* H7Rb3Si (P4/mbm): r²SCAN effective mass of electrons in the (001) plane 0.69 m_e, effective electron mass in the c direction 0.77 m_e
* CuIrSi2Sr (I-4m2): r²SCAN electric field gradient (EFG) Vzz at strontium nuclei -2.82 ×10²¹ V/m², Sr quadrupolar asymmetry parameter ηQ 0.00, absolute value of the nuclear quadrupole coupling constant of strontium 20.8 MHz, frequency of the uppermost Sr NQR line 3.47 MHz, electric field gradient (EFG) Vzz at copper nuclei 2.51 ×10²¹ V/m², Cu quadrupolar asymmetry parameter ηQ 0.00
* Sc4AsSe2 (Cmcm): r²SCAN ħω_p 2.06 eV, root mean square (RMS) electron velocity on the Fermi surface 2.27 ×10⁵ m/s, ρ0λ product 28.3 ×10⁻¹⁶ Ω m², minimum plasma frequency 1.84 eV, largest principal plasma frequency 2.24 eV, best-axis ρλ 24.9 ×10⁻¹⁶ Ω m²
* GeIrU (Pnma): r²SCAN U-site μ_spin magnitude (incl. SOC) 1.71 Bohr magnetons
* CuMgO12P3Ti (R3c): r²SCAN hull distance 53 meV per atom, atomization energy per atom 5.41 eV/atom, calculated density 3.29 g/cm³
* K2NaV5O14·5H2O (P-1): r2SCAN shifted to the HSE06 gap photon energy at which the direct absorption coefficient reaches 1 μm⁻¹ 3.75 eV, computed onset energy in excess of the band gap Eg 0.01 eV, photon energy at which the direct absorption coefficient reaches 10 μm⁻¹ 3.83 eV, direct absorption coefficient at 589 nm 0.00 per μm, maximum theoretical PV efficiency for a 0.5-micrometer-thick absorber (direct absorption only) 0.4 %
* BaF8Sr2V (P2/m): r2SCAN+U electric field gradient (EFG) Vzz at barium nuclei 6.19 ×10²¹ V/m², Ba quadrupolar asymmetry parameter ηQ 0.41, absolute value of the nuclear quadrupole coupling constant of barium 35.4 MHz, frequency of the uppermost Ba NQR line 18.2 MHz, electric field gradient (EFG) Vzz at strontium nuclei 4.01 ×10²¹ V/m², Sr quadrupolar asymmetry parameter ηQ 0.35
* vivianite-type Co3(PO4)2·8H2O: r2SCAN+U+rVV10 opposite-spin valence band edge below the VBM 0.40 eV, energy of the other spin channel's band edge above the conduction band minimum 0.37 eV
* Cs2O7Tl4 (P-31m): r²SCAN effective mass of electrons in the (001) plane 0.19 m_e, effective electron mass in the c direction 0.16 m_e
* B2O6SnTi (R-3): r2SCAN + spin-orbit coupling valence-band spin splitting 0.00 meV, linear spin-splitting coefficient for holes 0.00 eV Å, conduction-electron spin splitting 0.00 meV, spin-splitting parameter α of the conduction band 0.00 eV Å
* Cl4Np2O3 (P-1): r2SCAN+rVV10 shifted to the HSE06 gap computed onset energy in excess of the band gap Eg 0.12 eV, photon energy at which the direct absorption coefficient reaches 10 μm⁻¹ 3.18 eV, direct absorption coefficient at 589 nm 0.00 per μm, maximum theoretical PV efficiency for a 0.5-micrometer-thick absorber (direct absorption only) 11.0 %
* CaGa2LaPt8 (P6/mmm): r²SCAN N_3d(EF) of Ca in states/(eV·Ca atom) 0.14, N_5d(EF) of La in states/(eV·La atom) 0.34, N_4f(EF) of La in states/(eV·La atom) 0.057, N_5d(EF) of Pt in states/(eV·Pt atom) 0.35, N_4s(EF) of Ga in states/(eV·Ga atom) 0.051, N_4p(EF) of Ga in states/(eV·Ga atom) 0.33